Computed values

HSE06@PBE gives cubic PbZrO3 [Pm-3m] (at 4 GPa) a calculated minimum direct band gap of 3.498 eV.
HSEsol predicts that a sheet of Cu2WS2Se2 (biaxially strained in plane by +1.6%) (remark: doubtful: the step to a band edge, which was taken from another method's bands, may not hold here) has a calculated bandgap of 2.2 eV.